Relaxed structures from a DFT study of these cases:
- the reaction Cu* + DME(g) → Cu(DME)* (DME = 1,2-dimethoxyethane) at a top Cu atom (originally bonded to 3 Cl) on CuCl(110)
- the reaction Cu(DME)* + Cl* → Cu vacancy + CuCl(DME)(g) (DME = 1,2-dimethoxyethane) at a top Cu atom (originally bonded to 3 Cl) on CuCl(110)
- the reaction Cu* + Cl* → Cu vacancy + CuCl(g) at a top Cu atom (originally bonded to 3 Cl) on CuCl(110)
- the reaction Cu* + Cl* + DME(g) → Cu vacancy + CuCl(DME)(g) (DME = 1,2-dimethoxyethane) at a top Cu atom (originally bonded to 3 Cl) on CuCl(110)
- the etch reaction CuCl(s) + DME(g) → CuCl(DME)(g) (DME = 1,2-dimethoxyethane) of bulk CuCl (F-43m)
- a top Cu atom (originally bonded to 3 Cl) carrying 1 DME (DME = 1,2-dimethoxyethane) on CuCl(110)

They can include metastable forms and reference structures, such as a clean host or a free molecule. Learned potentials proposed many of the starting structures, and made any amorphous part.

A slab (C4Cl40Cu40H10O2), relaxed in r2SCAN+rVV10 with the first 32 atoms held:
96
Lattice="13.0353 0 0 -4.3451 12.2898 0 0 0 27.5" pbc="T T F"
Cl 12.092 0.632 6
Cl 7.573 3.756 6.148
Cl -0.889 9.803 6.06
Cl 0.627 3.82 6.333
Cl 3.107 6.953 6.313
Cl 5.099 0.715 6.448
Cl 9.608 7.147 6.45
Cl 5.309 10.296 6.463
Cu 8.016 5.711 7.099
Cu 1.366 5.764 7.077
Cu 10.294 0.225 7.222
Cu 11.758 2.483 7.181
Cu 5.871 2.699 7.224
Cu 3.611 8.974 7.188
Cu -2.691 9.455 7.328
Cu -1.094 11.67 7.266
Cu 2.145 3.43 7.918
Cu 6.045 8.844 7.964
Cu 6.531 0.424 8.143
Cu -1.965 7.074 8.071
Cl 1.945 0.923 8.221
Cl 4.275 4.064 8.2
Cu 4.342 6.754 8.201
Cu 12.612 0.35 8.257
Cu 8.169 3.28 8.26
Cl 10.572 4.003 8.264
Cu -0.366 9.421 8.283
Cl 8.449 10.142 8.255
Cl 1.986 10.181 8.281
Cl 8.697 0.835 8.622
Cl 6.624 6.789 8.587
Cl 0.17 7.002 8.607
Cu 11.812 2.83 9.729
Cu 5.558 2.981 9.74
Cu 3.304 9.017 9.732
Cu -3.213 9.357 9.887
Cu -1.323 12.152 9.884
Cl 1.014 3.738 10.057
Cl 5.471 9.857 10.146
Cl 5.278 0.741 10.176
Cl 9.821 6.997 10.182
Cl 3.227 6.799 10.26
Cl 11.897 0.66 10.372
Cl 7.597 3.842 10.362
Cl -1.035 9.961 10.411
Cu 1.024 5.944 10.716
Cu 5.34 12.051 10.65
Cu 7.827 6.123 10.82
Cl 2.316 10.039 11.803
Cl 11.036 3.883 11.891
Cl 2.269 0.767 12.044
Cu 2.122 3.742 12.049
Cl 4.434 3.678 12.004
Cl 8.652 10.018 11.971
Cu 6.017 0.268 12.225
Cl 8.484 0.921 12.159
Cl -0.239 7.038 12.247
Cu 6.312 9.448 12.233
Cu 3.921 5.863 12.344
Cu 10.376 6.208 12.268
Cl 6.314 6.963 12.281
Cu 0.141 0.228 12.412
Cu 8.924 3.588 12.453
Cu 0.234 9.875 12.5
Cu 1.479 5.912 13.225
Cu 3.91 9.436 13.212
Cu 5.327 11.623 13.174
Cu -0.606 2.614 13.26
Cu 8.033 5.802 13.33
Cu -2.974 8.916 13.317
Cu 3.838 0.158 13.566
Cu 5.348 2.296 13.606
Cl 11.585 0.676 13.923
Cl 7.401 3.735 14.04
Cl 3.156 7.25 13.958
Cl 1.083 3.814 14.079
Cl -1.206 10.091 14.119
Cl 9.717 6.945 14.311
Cl 5.708 9.824 14.443
Cl 5.926 0.24 14.462
H 4.687 4.981 14.745
H -3.113 11.961 14.859
O 4.648 3.086 15.468
O 2.718 0.858 15.594
C 1.411 0.311 15.72
H 0.662 1.107 15.74
C 4.371 4.471 15.653
H 3.303 4.646 15.808
H 2.234 2.624 16.548
H 4.945 4.859 16.5
H 5.054 1.443 16.587
C 2.946 1.792 16.642
C 4.365 2.286 16.614
H -3.01 12.003 16.636
H 4.563 2.871 17.518
H 2.768 1.301 17.61

A slab (C4Cl40Cu40H10O2), relaxed in r2SCAN+rVV10 with the first 32 atoms held:
96
Lattice="13.0353 0 0 -4.3451 12.2898 0 0 0 27.5" pbc="T T F"
Cl 12.092 0.632 6
Cl 7.573 3.756 6.148
Cl -0.889 9.803 6.06
Cl 0.627 3.82 6.333
Cl 3.107 6.953 6.313
Cl 5.099 0.715 6.448
Cl 9.608 7.147 6.45
Cl 5.309 10.296 6.463
Cu 8.016 5.711 7.099
Cu 1.366 5.764 7.077
Cu 10.294 0.225 7.222
Cu 11.758 2.483 7.181
Cu 5.871 2.699 7.224
Cu 3.611 8.974 7.188
Cu -2.691 9.455 7.328
Cu -1.094 11.67 7.266
Cu 2.145 3.43 7.918
Cu 6.045 8.844 7.964
Cu 6.531 0.424 8.143
Cu -1.965 7.074 8.071
Cl 1.945 0.923 8.221
Cl 4.275 4.064 8.2
Cu 4.342 6.754 8.201
Cu 12.612 0.35 8.257
Cu 8.169 3.28 8.26
Cl 10.572 4.003 8.264
Cu -0.366 9.421 8.283
Cl 8.449 10.142 8.255
Cl 1.986 10.181 8.281
Cl 8.697 0.835 8.622
Cl 6.624 6.789 8.587
Cl 0.17 7.002 8.607
Cu 11.798 2.835 9.741
Cu 5.551 2.973 9.742
Cu 3.304 9.004 9.725
Cu -1.401 12.035 9.85
Cu -3.158 9.443 9.884
Cl 1.009 3.728 10.051
Cl 5.474 9.852 10.146
Cl 5.262 0.746 10.171
Cl 9.813 7.03 10.167
Cl 3.223 6.793 10.261
Cl 11.898 0.661 10.372
Cl 7.58 3.858 10.358
Cl -0.973 9.909 10.445
Cu 5.336 12.043 10.647
Cu 1.017 5.938 10.712
Cu 7.835 6.145 10.823
Cl 2.36 10.083 11.788
Cl 10.993 3.875 11.889
Cl 2.295 0.734 12.014
Cl 4.397 3.687 12.042
Cl 8.67 10.028 11.965
Cu 2.064 3.746 12.056
Cu 5.978 0.307 12.23
Cl 8.511 0.943 12.154
Cu 10.378 6.245 12.248
Cl -0.263 6.986 12.243
Cu 6.35 9.469 12.228
Cl 6.33 6.968 12.3
Cu 0.152 0.285 12.388
Cu 8.876 3.503 12.447
Cu 3.925 5.88 12.359
Cu 0.324 10.114 12.59
Cu -0.581 2.683 13.23
Cu 1.497 5.944 13.227
Cu 3.96 9.499 13.201
Cu 5.392 11.673 13.177
Cu 8.04 5.751 13.319
Cu -2.989 8.84 13.277
Cu 3.861 0.142 13.587
Cu 5.293 2.341 13.677
Cl 11.642 0.73 13.941
Cl 3.154 7.324 13.919
Cl 7.386 3.711 14.073
Cl 1.103 3.852 14.114
Cl -1.231 10.039 14.094
Cl 9.714 6.896 14.32
Cl 5.752 9.864 14.442
Cl 6.007 0.327 14.462
H 5.02 5.039 14.736
H -3.178 12.283 14.806
O 2.955 0.684 15.471
O 4.41 3.256 15.522
C 4.482 4.678 15.61
H 3.477 5.108 15.623
C 1.564 0.476 15.696
H 1.04 1.423 15.85
H 2.602 3.136 16.507
H 5.023 4.975 16.515
H 4.661 0.875 16.558
C 3.635 1.241 16.593
C 3.623 2.744 16.596
H -2.928 12.108 16.558
H 3.167 0.877 17.514
H 4.045 3.098 17.547

A slab (C4Cl40Cu40H10O2), relaxed in r2SCAN+rVV10 with the first 32 atoms held:
96
Lattice="13.0353 0 0 -4.3451 12.2898 0 0 0 27.5" pbc="T T F"
Cl 12.092 0.632 6
Cl 7.573 3.756 6.148
Cl -0.889 9.803 6.06
Cl 0.627 3.82 6.333
Cl 3.107 6.953 6.313
Cl 5.099 0.715 6.448
Cl 9.608 7.147 6.45
Cl 5.309 10.296 6.463
Cu 8.016 5.711 7.099
Cu 1.366 5.764 7.077
Cu 10.294 0.225 7.222
Cu 11.758 2.483 7.181
Cu 5.871 2.699 7.224
Cu 3.611 8.974 7.188
Cu -2.691 9.455 7.328
Cu -1.094 11.67 7.266
Cu 2.145 3.43 7.918
Cu 6.045 8.844 7.964
Cu 6.531 0.424 8.143
Cu -1.965 7.074 8.071
Cl 1.945 0.923 8.221
Cl 4.275 4.064 8.2
Cu 4.342 6.754 8.201
Cu 12.612 0.35 8.257
Cu 8.169 3.28 8.26
Cl 10.572 4.003 8.264
Cu -0.366 9.421 8.283
Cl 8.449 10.142 8.255
Cl 1.986 10.181 8.281
Cl 8.697 0.835 8.622
Cl 6.624 6.789 8.587
Cl 0.17 7.002 8.607
Cu 11.808 2.8 9.725
Cu 5.464 2.877 9.74
Cu 3.256 8.95 9.7
Cu 3.239 0.103 9.902
Cu -3.242 9.329 9.878
Cl 1.008 3.695 10.074
Cl 5.396 9.887 10.139
Cl 9.841 6.991 10.177
Cl 5.44 0.689 10.252
Cl 7.539 3.888 10.335
Cl 3.244 6.764 10.26
Cl 11.841 0.626 10.359
Cl -1.118 10.057 10.353
Cu 1.089 5.876 10.72
Cu 5.072 12.031 10.701
Cu 7.819 6.15 10.805
Cl 2.072 9.815 11.782
Cl 11.058 3.926 11.883
Cl 2.261 0.83 12.023
Cl 4.408 3.701 11.951
Cl 8.594 9.97 11.991
Cu 2.091 3.574 12.119
Cl 8.722 1.253 12.217
Cl -0.2 7.025 12.218
Cu 6.232 9.511 12.227
Cu 2.897 11.854 12.244
Cu 0.133 0.304 12.336
Cu 8.884 4.082 12.341
Cu 10.469 6.285 12.272
Cl 6.296 7.047 12.26
Cu 3.846 5.805 12.4
Cu -0.123 9.488 12.43
Cu 3.79 9.546 13.169
Cu 5.301 11.709 13.191
Cu -0.685 2.603 13.264
Cu 1.469 5.803 13.257
Cu 8.152 6.362 13.311
Cu 9.7 8.567 13.284
Cu -0.723 11.928 13.493
Cu 5.732 2.704 13.61
Cl 5.684 0.46 13.767
Cl 11.638 0.612 13.947
Cl 3.11 7.248 13.937
Cl 1.029 3.766 14.134
Cl 7.48 4.094 14.052
Cl -1.467 9.906 14.14
Cl 5.577 9.855 14.432
Cl 9.996 6.749 14.514
H 4.477 5.033 14.95
H -3.22 11.989 14.978
O 4.609 3.065 15.421
O 2.719 0.784 15.621
C 1.403 0.301 15.84
C 4.311 4.399 15.818
H 0.696 1.132 15.94
H 3.268 4.496 16.132
H 5.17 1.288 16.218
C 4.517 2.118 16.485
H 4.976 4.714 16.629
C 3.116 1.612 16.7
H -2.983 11.968 16.742
H 2.407 2.447 16.802
H 4.887 2.576 17.41
H 3.092 1.037 17.638

A slab (C4Cl40Cu40H10O2), relaxed in r2SCAN+rVV10 with the first 32 atoms held:
96
Lattice="13.0353 0 0 -4.3451 12.2898 0 0 0 27.5" pbc="T T F"
Cl 12.092 0.632 6
Cl 7.573 3.756 6.148
Cl -0.889 9.803 6.06
Cl 0.627 3.82 6.333
Cl 3.107 6.953 6.313
Cl 5.099 0.715 6.448
Cl 9.608 7.147 6.45
Cl 5.309 10.296 6.463
Cu 8.016 5.711 7.099
Cu 1.366 5.764 7.077
Cu 10.294 0.225 7.222
Cu 11.758 2.483 7.181
Cu 5.871 2.699 7.224
Cu 3.611 8.974 7.188
Cu -2.691 9.455 7.328
Cu -1.094 11.67 7.266
Cu 2.145 3.43 7.918
Cu 6.045 8.844 7.964
Cu 6.531 0.424 8.143
Cu -1.965 7.074 8.071
Cl 1.945 0.923 8.221
Cl 4.275 4.064 8.2
Cu 4.342 6.754 8.201
Cu 12.612 0.35 8.257
Cu 8.169 3.28 8.26
Cl 10.572 4.003 8.264
Cu -0.366 9.421 8.283
Cl 8.449 10.142 8.255
Cl 1.986 10.181 8.281
Cl 8.697 0.835 8.622
Cl 6.624 6.789 8.587
Cl 0.17 7.002 8.607
Cu 11.84 2.786 9.683
Cu 5.53 2.947 9.729
Cu 3.241 9.08 9.812
Cu -3.218 9.327 9.875
Cu -1.292 12.236 9.917
Cl 1.028 3.71 10.061
Cl 5.448 9.865 10.143
Cl 5.314 0.723 10.215
Cl 9.823 6.991 10.183
Cl 3.275 6.835 10.283
Cl 11.909 0.635 10.383
Cl 7.57 3.832 10.354
Cl -1.063 10.003 10.381
Cu 1.159 5.917 10.662
Cu 5.338 12.053 10.668
Cu 7.82 6.115 10.786
Cl 11.041 3.82 11.809
Cl 2.171 10.001 11.89
Cl 2.263 0.838 12.043
Cl 4.453 3.682 12.031
Cl 8.643 10.001 11.96
Cu 2.164 3.715 12.082
Cl 8.516 0.925 12.195
Cu 10.353 6.005 12.243
Cl -0.225 6.962 12.17
Cl 6.297 6.967 12.246
Cu 6.271 9.43 12.227
Cu 6.094 0.327 12.273
Cu 0.17 0.128 12.423
Cu 8.928 3.703 12.399
Cu 3.97 5.854 12.403
Cu -0.004 9.233 12.41
Cu -0.749 2.474 13.239
Cu 1.539 5.914 13.207
Cu 3.842 9.444 13.202
Cu 5.32 11.594 13.191
Cu 8.042 5.916 13.33
Cu -2.769 9.193 13.298
Cu 3.872 0.369 13.556
Cu 5.46 2.396 13.647
Cl 0.846 3.861 13.948
Cl 11.64 0.532 13.994
Cl 7.469 3.828 14.031
Cl 3.176 7.183 14.034
Cl 9.767 7.128 14.125
Cl -1.022 10.276 14.105
Cl 5.647 9.764 14.433
Cl 5.918 0.299 14.504
H 3.233 3.911 14.94
H -2.91 12.028 15.026
O 2.584 1.379 15.405
O 4.96 3.143 15.617
C 1.611 0.435 15.843
C 3.614 3.519 15.882
H 0.673 0.943 16.087
C 2.734 2.403 16.379
H 6.739 2.677 16.47
H 1.75 2.839 16.599
H 3.602 4.329 16.625
H -2.372 12.172 16.718
C 5.696 2.746 16.771
H 5.364 1.774 17.142
H 3.12 1.971 17.313
H 5.587 3.503 17.554

A molecule (C4ClCuH10O2), relaxed in r2SCAN+rVV10:
18
C4ClCuH10O2
Cu -0.083 1.792 0.172
Cl -0.794 3.278 1.39
O -0.311 -0.421 1.324
C -1.427 -0.388 2.204
C -0.553 -1.158 0.147
C 0.583 -0.87 -0.793
O 0.529 0.523 -1.147
C 1.613 0.916 -1.997
H -1.15 0.257 3.033
H -2.302 0.038 1.703
H -1.661 -1.395 2.567
H -1.506 -0.855 -0.311
H -0.597 -2.237 0.351
H 1.543 -1.078 -0.308
H 0.496 -1.465 -1.707
H 2.564 0.819 -1.469
H 1.441 1.954 -2.266
H 1.616 0.29 -2.893

A molecule (C4ClCuH10O2), relaxed in r2SCAN+rVV10:
18
C4ClCuH10O2
Cu -1.658 -0.368 -0.946
Cl -2.431 -1.91 -2.055
O 0.815 -0.422 -1.112
C 1.336 -1.74 -1.204
C 1.154 0.247 0.08
C 0.262 1.46 0.148
O -1.128 1.076 0.232
C -1.599 0.928 1.581
H 0.917 -2.175 -2.107
H 2.43 -1.72 -1.262
H 1.025 -2.34 -0.342
H 2.209 0.559 0.081
H 0.995 -0.407 0.95
H 0.352 2.036 -0.773
H 0.506 2.095 1.003
H -1.048 0.145 2.107
H -2.647 0.654 1.515
H -1.489 1.881 2.104
